Calculated properties

| formula | theory | remark | log10 k$_f$(200 °C) in s⁻¹ | log10 k$_f$(300 °C) in s⁻¹ | log10 k$_f$(400 °C) in s⁻¹ | common logarithm of the rate constant of the back reaction in s⁻¹ per site, at 300 °C and unit coverages | base-10 logarithm of the reactive sticking coefficient at 300 °C |
|---|---|---|---|---|---|---|---|
| dissociation of adsorbed AlH$_3$ into adsorbed AlH$_2$ and H on the Al/Sc-terminated Al$_3$Sc(111) surface | harmonic transition-state theory on optB88-vdW//rev-vdW-DF2 | the same calculation in rev-vdW-DF2 missed its lab check on barriers | 12.9 | 12.9 | 12.9 | 9.8 | 0.0 |